formula & system & method & remark & result \\
\hline
clean alpha-Al$_{2}$O$_{3}$ (0001) & ordered monolayer of the thiol C11H24OS (R-SH → RS* + H*, R = 11-hydroxyundecyl, H* on a surface anion), Γ = 5.11 molecules nm⁻², 1/cell & BEEF-vdW on rev-vdW-DF2 geometries & not checked against measurements & energy change per molecule on reaction of the gas with the uncoated surface (negative if energy is released) -1.88 eV \\
adsorbate-free Mo(110) surface & ordered monolayer of the thiol C2H6S (R-SH → RS* + ½ H2, R = ethyl), Γ = 4.09 molecules nm⁻², 2/cell & BEEF-vdW on rev-vdW-DF2 geometries & not checked against measurements & energy change per molecule on reaction of the gas with the uncoated surface (negative if energy is released) -2.25 eV; φ (uncoated substrate) 4.80 eV \\
clean Cu$_{2}$O(111) & ordered monolayer of the thiol C8H18S (R-SH → RS* + H*, R = octyl, H* on a surface anion), Γ = 3.23 molecules nm⁻², 1/cell & rev-vdW-DF2 & not checked against measurements; a non-stoichiometric surface may be more stable; includes a rearrangement of the surface & energy change per molecule on reaction of the gas with the uncoated surface (negative if energy is released) -2.28 eV; area-normalised energy of reaction between the uncoated substrate and the vapour (negative when exothermic) -7.4 eV/nm² \\
adsorbate-free W(110) surface & ordered monolayer of the sulfonic acid C4H10O3S (R-SO3H → RSO3* + ½ H2, R = butyl), Γ = 3.54 molecules nm⁻², 1/cell & BEEF-vdW on rev-vdW-DF2 geometries & not checked against measurements & energy change per molecule on reaction of the gas with the uncoated surface (negative if energy is released) -2.21 eV; φ (uncoated substrate) 5.06 eV \\
bare Cu(111) & ordered monolayer of the thiol C4H10S (R-SH → RS* + ½ H2, R = butyl), 4.55 molecules per nm², 1 per cell & BEEF-vdW on rev-vdW-DF2 geometries & not checked against measurements; without the metal adatoms that real thiolates bind & energy change per molecule on reaction of the gas with the uncoated surface (negative if energy is released) -0.93 eV \\
adsorbate-free Ru(0001) surface & ordered monolayer of the thiol C4H10S (R-SH → RS* + ½ H2, R = butyl), Γ = 4.54 molecules nm⁻², 2/cell & r2SCAN+rVV10 on rev-vdW-DF2 geometries & not checked against measurements & energy change per molecule on reaction of the gas with the uncoated surface (negative if energy is released) -2.60 eV; φ (uncoated substrate) 5.16 eV \\
Si(111), with one H on each top Si atom & ordered monolayer of the alkyne C14H26 (Si-H* + R-C≡CH → Si-CH=CHR*, R = dodecyl), 5.21 molecules per nm², 2 per cell & r2SCAN+rVV10 on rev-vdW-DF2 geometries & not checked against measurements & energy change per molecule on reaction of the gas with the uncoated surface (negative if energy is released) -2.61 eV \\
clean ($\bar{1}$11) surface of monoclinic ZrO$_{2}$ & ordered monolayer of the carboxylic acid C11H5F17O2 (R-COOH → RCOO* + H*, R = 1H,1H,2H,2H-perfluorodecyl, H* on a surface anion), Γ = 2.25 molecules nm⁻², 1/cell & rev-vdW-DF2 & not checked against measurements & energy change per molecule on reaction of the gas with the uncoated surface (negative if energy is released) -2.95 eV; area-normalised energy of reaction between the uncoated substrate and the vapour (negative when exothermic) -6.6 eV/nm² \\
bare Co(0001) & ordered monolayer of the alcohol C8H18O (R-OH → RO* + ½ H2, R = octyl), 4.76 molecules per nm², 1 per cell & BEEF-vdW on rev-vdW-DF2 geometries & not checked against measurements & energy change per molecule on reaction of the gas with the uncoated surface (negative if energy is released) -0.85 eV; φ (uncoated substrate) 5.14 eV \\
clean (001) surface of monoclinic WO$_{3}$ & ordered monolayer of the carboxylic acid C3H6O2 (R-COOH → RCOO* + H*, R = ethyl, H* on a surface anion), Γ = 3.69 molecules nm⁻², 2/cell & rev-vdW-DF2 & not checked against measurements; protons moved, so the layer isn't quite the equation's product & energy change per molecule on reaction of the gas with the uncoated surface (negative if energy is released) -1.39 eV; area-normalised energy of reaction between the uncoated substrate and the vapour (negative when exothermic) -5.1 eV/nm² \\
clean ($\bar{1}$11) surface of monoclinic HfO$_{2}$ & ordered monolayer of the carboxylic acid C13H26O2 (R-COOH → RCOO* + H*, R = dodecyl, H* on a surface anion), Γ = 2.29 molecules nm⁻², 1/cell & BEEF-vdW on rev-vdW-DF2 geometries & not checked against measurements & energy change per molecule on reaction of the gas with the uncoated surface (negative if energy is released) -2.85 eV \\
bare (101)-oriented anatase TiO$_{2}$ substrate & ordered monolayer of the phosphonic acid C10H6F17O3P (R-PO(OH)2 → RPO3H* + H*, R = 1H,1H,2H,2H-perfluorodecyl, H* on a surface anion), Γ = 2.58 molecules nm⁻², 1/cell & rev-vdW-DF2 & not checked against measurements & energy change per molecule on reaction of the gas with the uncoated surface (negative if energy is released) -2.84 eV; area-normalised energy of reaction between the uncoated substrate and the vapour (negative when exothermic) -7.3 eV/nm² \\